First-principles data

At the DD-PBE0 on HSE06 geometries level, Si on Al's site in wurtzite AlN [P63mc] (charge 0, spin 1/2, about Cs symmetry, nucleus: Al with 4 N at 1.88 to 1.91 Å, 5.22 Å from the atom with the most spin, mean of 2 alike) (remark: this charge is never the stable one) shows a ²⁷Al C_Q of 2.37 MHz and an atomic spin population (Voronoi partitioning) of 0.009 electrons.

According to PBEsol on HSE06 geometries, Fe on Al's site in α-Al2O3 [R-3c] (charge -1, spin 2, about C1 symmetry, nucleus: Al with 6 O at 1.82 to 1.99 Å, 3.16 Å from the atom with the most spin) has a ²⁷Al C_Q of -3.15 MHz and an atomic spin population (Voronoi partitioning) of 0.004 electrons.